First-principles data

Formula; Space group; Theory; Calculated band gap [eV]; expt.
potassium strontium telluride (K2Sr7Te8); P-3m1; vdW-DF-cx; 1.79; -
Na3La(O2)3; P213; HSE06 hybrid DFT; 5.12; -
Zr2O3Te; P21/c; HSE06 hybrid DFT; 1.41; -
hafnium titanium oxide (Hf2TiO6); P21/c; r2SCAN meta-GGA; 3.58; -
tin vanadium bromide (SnV2Br6); P2221; r2SCAN meta-GGA; 1.52; -
La6WO12; R-3; HSE06 hybrid DFT; 4.56; -
barium strontium oxide (Ba3Sr4O7); Immm; HSE06 hybrid DFT; 3.85; -
sodium thallium chloride (Na9TlCl10); Cmmm; HSE06 hybrid DFT; 3.19; -
bismuth tungsten oxide (Bi2W2O9); Pbcn; DD-r²SCANH with spin-orbit coupling; 3.94; Bi2W2O9 (aurivillius-like): band gap 3.0 eV
Y17Ga6CmO36; Cm; HSE06 hybrid DFT; 4.69; -
lead manganese sulfide (PbMn15S16); R-3m; HSE06 hybrid DFT; 2.03; -
copper zinc molybdenum oxide (Cu2ZnMo2O8); R3; r2SCAN meta-GGA; 1.65; -